Simulation summary

C10H18O2 in P21 | r2SCAN + SOC | magnitude of the valence-band spin splitting 0.00 meV | spin splitting Δ_CB 0.00 meV
Li3Pm2Se6Tb in C2/m | r2SCAN shifted to the HSE06 gap | static refractive index n(0) 2.49 | high-frequency dielectric constant ε_∞ 6.20 | index of refraction at 589 nm 2.68 | long-wavelength birefringence 0.110 | refractive-index anisotropy at 589 nm 0.148 | E_onset (direct absorption, α = 1/μm) 3.25 eV
Ti2CoIrAs2 in Pm | r2SCAN meta-GGA | 3d orbital population per Ti atom (occupied states) 2.9 | occupied Ti 3d band center relative to the valence band maximum -1.99 eV | 3d orbital population per Co atom (occupied states) 8.0 | occupied Co 3d band center relative to the valence band maximum -1.75 eV | 5d orbital population per Ir atom (occupied states) 8.0 | occupied Ir 5d band center relative to the valence band maximum -3.25 eV
Mg4NaO12V3 in I-42d | r2SCAN meta-GGA | V_zz at the Na nucleus 0.51 ×10²¹ V/m² | asymmetry parameter η of the Na EFG tensor 0.00 | Na quadrupolar coupling constant C_Q (absolute value) 1.29 MHz | highest ν_NQR(Na) 0.646 MHz
CaTa2O6 (calcium metatantalate) in P42/mnm | r2SCAN meta-GGA | conduction-band effective mass 1.80 m_0
La8S11 in Cmcm | r2SCAN+rVV10 | average Bader charge of La 1.85 e | average Bader charge of S -1.34 e
As2BaCu3 in C2/m | r2SCAN meta-GGA | V_zz at the Ba nucleus -4.76 ×10²¹ V/m² | asymmetry parameter η of the Ba EFG tensor 0.30 | Ba quadrupolar coupling constant C_Q (absolute value) 27.1 MHz | highest ν_NQR(Ba) 13.8 MHz
Au2Dy5Sb in I4/mcm | r2SCAN meta-GGA | E_form -0.89 eV per atom
Ba2Ga3Mg5 in Ibam | r2SCAN meta-GGA | first-neighbor distance r(Mg–Ga) 2.75 Å | first-neighbor distance r(Ba–Mg) 3.54 Å
Sr2GaSnP in P21/m | r2SCAN+rVV10 | unscreened plasma frequency 0.42 eV | rms electron group velocity at E_F 2.64 ×10⁵ m/s | ρ_0 × λ 872 ×10⁻¹⁶ Ω m² | plasma frequency along the direction where it is lowest 0.22 eV | maximum plasma energy ħω_p 0.62 eV | ρλ product along the best axis 463 ×10⁻¹⁶ Ω m²
ordered TiSe0.5S1.5 in Pm | r2SCAN+rVV10 | C46 -2.0 GPa
Ti4O7 (tetratitanium heptoxide) in P1 | HSE06 hybrid DFT | calculated band gap E_g 1.21 eV; vs lab value: Ti4O7 (phase not stated): optical gap 0.25 eV (low-temperature phase, approximate, optical absorption onset)
La3ScTe4 in Cmmm | r2SCAN+rVV10 | C11 96.5 GPa | C12 15.5 GPa | C13 75.7 GPa | C22 154 GPa | C23 14.9 GPa | C33 93.9 GPa
Ca2CrO6W in P-1 | HSE06 hybrid DFT | calculated E_g^dir 0.99 eV
C18H13BrSe in P-1 | r2SCAN+rVV10 | E_form 0.04 eV per atom
Br8In2TlU in P2/m | r2SCAN+rVV10 | first-neighbor distance r(U–Br) 2.78 Å | first-neighbor distance r(In–Br) 2.86 Å | first-neighbor distance r(Tl–Br) 3.21 Å
CaSnZn in P63/mmc | r2SCAN meta-GGA | mean imaginary part of the interband dielectric function from 800 to 2500 nm 16
U2SeS in R-3m | r2SCAN meta-GGA | g(E_F) 0.57 per eV per atom
C18H16BrNO2 in P-1 | r2SCAN+rVV10 | first-neighbor distance r(H–N) 1.05 Å | first-neighbor distance r(C–H) 1.08 Å | first-neighbor distance r(C–O) 1.25 Å | C–C nearest-neighbor distance 1.37 Å | first-neighbor distance r(C–Br) 1.91 Å
HfScZr2 in R3m | r2SCAN meta-GGA | magnetization M 0.16 μB/atom
Ge3MnY2 in Pmm2 | r2SCAN meta-GGA | unscreened plasma frequency 3.33 eV | rms electron group velocity at E_F 4.33 ×10⁵ m/s | ρ_0 × λ 20.9 ×10⁻¹⁶ Ω m² | plasma frequency along the direction where it is lowest 3.10 eV | maximum plasma energy ħω_p 3.66 eV | ρλ product along the best axis 18.0 ×10⁻¹⁶ Ω m²
HfMnW in Imma | r2SCAN meta-GGA | average volume per atom 16.5 Å³/atom
KP2PtRb in Cmcm | r2SCAN + SOC | magnitude of the valence-band spin splitting 0.00 meV | valence-band linear Rashba/Dresselhaus spin-splitting coefficient 0.00 eV Å | spin splitting Δ_CB 0.00 meV | spin-splitting parameter α of the conduction band 0.00 eV Å
Ca5CuZn4 in P4/mmm | r2SCAN meta-GGA | orbital-resolved DOS at E_F for Ca 3d (eV⁻¹ per Ca atom) 0.67 | orbital-resolved DOS at E_F for Cu 3d (eV⁻¹ per Cu atom) 0.058 | orbital-resolved DOS at E_F for Zn 3d (eV⁻¹ per Zn atom) 0.006